## ZrTe5 (Cmcm), free-standing 2D crystal, 2L
PBE+D3(BJ) results
average nearest-neighbor distance ⟨d_NN⟩: 2.903 Å
vertical distance between the top and bottom atoms: 12.45 Å
average interlayer spacing: 7.176 Å

## ZnCdO2 (P4/mmm), (110) surface, 9.2 Å film
PBE results
average nearest-neighbor distance ⟨d_NN⟩: 2.198 Å
slab thickness between the outermost nuclei: 7.106 Å
shortest interatomic distance: 2.092 Å